Calculated properties

formula & space group & method & calculated energy gap [eV] \\
\hline
Pb$_2$TiSnO$_6$ & I4mm & HSE & 3.59 \\